Computed values

a (110)-oriented CsCl-type SiCo surface (9.8 Å thin film) was studied in DFT-PBE, where its electronic DOS in a window of about ±0.2 eV centered on the Fermi energy equals 0.582 states/eV per atom, its spin polarisation in the vicinity of the Fermi level equals -4.03 % and its max. atomic spin moment m_s equals 0.638 Bohr magnetons.

a (101)-oriented Cu₂TlSe₂ surface in I4/mmm (11.0 Å thin film) was studied in DFT-PBE, where its electronic DOS in a window of about ±0.2 eV centered on the Fermi energy equals 0.442 states/eV per atom.

a (010)-oriented FePdNi surface in Imm2 (8.8 Å thin film) was studied in DFT (LDA), where its electronic DOS in a window of about ±0.2 eV centered on the Fermi energy equals 1.088 states/eV per atom, its spin polarisation in the vicinity of the Fermi level equals -67.60 % and its max. atomic spin moment m_s equals 2.977 Bohr magnetons.

InSn in C2/m was studied in DFT-PBE, where its electronic DOS in a window of about ±0.2 eV centered on the Fermi energy equals 0.462 states/eV per atom and its mean magnitude of the group velocity on the Fermi surface equals 10.05 10⁵ m/s.

Within DFT-PBE, a (010)-oriented TaWO₄ surface in Cmmm (14.2 Å thin film) is found to have an electronic DOS in a window of about ±0.2 eV centered on the Fermi energy of 0.438 states/eV per atom.

Within DFT-PBEsol, a (001)-oriented film of MoNi (film thickness ca. 11 Å, Miller indices {001} in the underlying tetragonal lattice, Nb substitution at the outermost Mo positions) is found to have an electronic DOS in a window of about ±0.2 eV centered on the Fermi energy of 1.175 states/eV per atom and a max. atomic spin moment m_s of 0.027 Bohr magnetons.

A (001) film of Cu3Al2 (about 10 Å thick ({103} on the underlying tetragonal axes)) was studied in PW91, where its electronic DOS in a window of about ±0.2 eV centered on the Fermi energy equals 0.318 states/eV per atom.

a (112̄0)-oriented HfMoCN surface in P3m1 (5.9 Å thin film) was studied in DFT (LDA), where its electronic DOS in a window of about ±0.2 eV centered on the Fermi energy equals 0.603 states/eV per atom.

An ultrathin sheet of niobium diselenide in P6₃/mmc (1-layer) was studied in DFT-PBE, where its electronic DOS in a window of about ±0.2 eV centered on the Fermi energy equals 0.877 states/eV per atom.

Within r2SCAN+D3(BJ), an ultrathin sheet of molybdenum ditelluride in P2₁/m (1-layer) is found to have an electronic DOS in a window of about ±0.2 eV centered on the Fermi energy of 0.174 states/eV per atom.

The (0001) surface of hcp Ni in P63/mmc (4.1 Å film) was studied in DFT (LDA), where its electronic DOS in a window of about ±0.2 eV centered on the Fermi energy equals 1.901 states/eV per atom, its spin polarisation in the vicinity of the Fermi level equals -80.31 % and its max. atomic spin moment m_s equals 0.647 Bohr magnetons.

Within DFT-PBEsol, a (100)-oriented calcium copper oxychloride surface in I4/mmm (9.6 Å thin film) is found to have an electronic DOS in a window of about ±0.2 eV centered on the Fermi energy of 0.180 states/eV per atom.